Compound  Case  Method  Remark  Average length of the N–Zr bonds anchoring the molecules to the surface [Å]  Mean Bader (QTAIM) charge of a molecule's largest adsorbed fragment [e]  Δμ_z of the cell relative to the uninhibited surface, with z along the outward normal and positive meaning positive end outward [e Å]
hydroxylated m-ZrO₂(-111) with 4.5 bridging OH/nm²  full inhibitor layer of pyridine (bound by pyridine → pyridine*), 1.33 nm² cell, 3.8 molecules per nm²  r2SCAN+rVV10  this layer may not form  2.50  0.03  1.62